DD-PBE0 on HSE06 geometries run on ordered Hf0.5Zr0.5O2 (Pc, No. 7), Sc_{Hf}-H_{i} associate, polar orthorhombic phase, Hf and Zr in alternate (001) planes, charge +1, spin 1/2, about C1 symmetry, nucleus: Sc with 7 O at 2.05 to 2.32 Å and 1 H at 2.28 Å, part of the defect, 2.15 Å from the atom with the most spin (remark: transition-metal guests' couplings missed their lab check) finished: a_iso(⁴⁵Sc) = -14.6 MHz, (A∥ − a_iso)/2 for the ⁴⁵Sc nucleus = -0.32 MHz
HSE06 ΔSCF on r2SCAN+rVV10 geometries run on aminated m-HfO2(001) (3.8 μ-NH2 nm⁻², 3.8 μ-OH nm⁻²), O atom (bonded to Ru; one of 3 alike) of intact adsorbed RuO4, coverage 0.95 × 10¹⁴ cm⁻² (remark: its lab check passed, but had no case like this; the surface is metastable, as it has a lower form; less sure, as electrons probably drifted into a level that the hole pulls down) finished: O 1s binding energy (referenced to the vacuum level of the adsorbate-free surface, calibrated to one measured line) = 536.84 eV, O 1s binding energy shift relative to the substrate peak = 2.14 eV
HISS run on O_i in a-In-Ga-Zn-O (In:Ga:Zn = 1:4:1), site hosting a peroxide (O–O) dimer at q = 0, O neighbours Ga at 1.92, 1.95 Å, partner O neighbours Ga at 2.03 Å and Zn at 2.06 Å, n-type limit with EF at the CBM, O chemical potential from ½O2 (remark: a learned potential made the glass; not checked against measurements, and a related check on crystals missed; one site in one model; includes a lasting rearrangement of the glass) finished: E_form, charge state -2 = -2.64 eV
r2SCAN-D4//ωB97X-D3(BJ) run on gas-phase dissociative electron attachment e⁻ + P(NH2)(NHtBu)2 → P(NHtBu)2⁻ + NH2 (remark: not checked against measurements) finished: thermochemical reaction threshold ΔE(0 K) = 2.62 eV
LAK with a full core hole on r2SCAN geometries run on a-InGaZnO4 (cooling rate 3 K/ps), O atom (neighbours Zn at 1.88 Å (which has 4 O), Zn at 1.93 Å (4 O), Zn at 2.11 Å (4 O), In at 2.13 Å (3 O); 2.5 Å from the defect) at an O vacancy (charge 0; the missing O was bonded to 2 In and 2 Zn; nearest metals In at 1.9 Å, In at 1.9 Å, Zn at 2.2 Å, Zn at 2.3 Å and Ga at 3.4 Å), broadening width 1 eV, energies corrected to reproduce the experimental peak in ZnO (remark: such values missed their lab check; a learned potential made the glass) finished: oxygen K-edge XAS onset (0.25 Mb cross-section threshold) = 531.83 eV, centroid energy of the O K-edge absorption spectrum between 528 and 548 eV = 538.69 eV, E_peak (O K-edge XAS, peak 1 of 4) = 533.3 eV, O K-edge absorption peak energy (2nd of 4 peaks) = 535.1 eV, O K-edge absorption peak energy (3rd of 4 peaks) = 537.9 eV, O K-edge XAS peak position (4th of 4 peaks) = 542.4 eV
r2SCAN+rVV10 run on a shorted capacitor of polar (Pca21) Hf0.5Zr0.5O2 (001) between Ti-ended TiN(111) electrodes, 8 cation planes thick, ordered alloy, rock-salt TiN strained to fit the film, abrupt single-domain model, polarization counted from cubic fluorite, with W in place of all the outermost cations and 1 O added for each outermost cation at its top interface, polarized away from the top interface, at the interface that the polarization points toward (remark: not checked against measurements; the film became distorted at an interface; the film reconstructed here) finished: interlayer spacing between the last cation layer of the film and the first electrode layer = 2.65 Å, out-of-plane buckling of the electrode's atomic layer adjacent to the film = 0.19 Å, area-normalized Bader charge of the adjacent half-electrode = 5.88 e/nm², average Bader charge per O atom in the film's outermost O layer = -1.41 e, largest outward offset of the film's O from its terminal cation layer = 1.57 Å
a mean-field microkinetic model on r2SCAN+rVV10//rev-vdW-DF2 (worse than guessing on published processes) run on thermal ALD of Ru on Ru(10-15) from Ru(acac)3, then H2O, doses: 10 Pa for 2 s then 100 Pa for 10 s, with 5 s purges, acac: acetylacetonate (remark: this model missed its lab check; every site acts as a step edge in the model; the precursor already loosens a ligand as it lands; the model has no sink for the precursor's carbon, so any that stays limits growth; no growth of Ru; that may be false, as this functional puts deposition too far uphill; not yet steady) finished: net Ru growth per cycle at 100 °C = 0.11 atoms/nm²
DFT-HSE06 run on Ge, S_{Ge}-Vac_{Ge} associate, at the measured lattice, charge -1, spin 1/2, about Cs symmetry, nucleus: Ge with 4 Ge at 2.45 to 2.46 Å, 4.28 Å from the atom with the most spin, mean of 2 alike (remark: probably depends on the cell's size; sensitive to the k-mesh; the isotropic part lacks core polarization) finished: isotropic ⁷³Ge hyperfine constant = -5.02 MHz, b(⁷³Ge) (hyperfine tensor with A∥ = a + 2b) = -1.26 MHz
DFT-HSE06 run on Si dangling bond (backed by two O and one Si) with added NH2 near the interface of SiO2 on Si(001) (model 2), 0.9 angstroms inside the SiO2 (amorphous) from interface 1 (remark: one site in one model; a nearby site is lower; a lower state of another sort isn't counted; the site was built around H, so may be tight; a lower structure may be missing; its depth differs with its charge; not checked against measurements) finished: dissociation energy into the defect plus a free NH2 radical (positive if bound), charge 0 conserved = 4.32 eV
LAK on r2SCAN geometries run on amorphous ternary oxide containing indium and zinc in a mole ratio of 5 to 1, O atom (bonded to 3 In; 3.42 Å from the defect) at interstitial H (charge -1; as a hydroxyl; nearest metals Zn at 2.5 Å, Zn at 2.6 Å, In at 2.7 Å, In at 2.7 Å and In at 2.8 Å) (remark: such values missed their lab check; a learned potential made the glass; it may ionize in a larger cell; metals trap two of the electrons, and in HSE06 such forms are almost never as stable as charge +1) finished: ¹⁷O quadrupolar coupling constant C_Q = 3.84 MHz
DFT-r2SCAN run on N on Si's site near the interface of pseudomorphic Si0.75Ge0.25 on Si(001), 0.3 Å into the Si from interface 1, at a site bonded to 4 Si, Fermi level at the VBM of Si0.75Ge0.25, against N2 molecules and Si (remark: one site in one model; not checked against measurements) finished: E_form(q = +1) = 1.53 eV, E_form(q = 0) = 1.39 eV, E_form(q = -1) = 1.79 eV
DFT-r2SCAN run on polar Pca2₁ HfO2 with cation-site fractions of 12.5% Y and 6.25% W, zero stress, one Hf26Y4W2O64 special quasirandom structure (SQS) (remark: not checked against measurements) finished: lattice constant a = 5.291 Å, b-axis lattice constant = 5.065 Å, c-axis lattice constant = 5.091 Å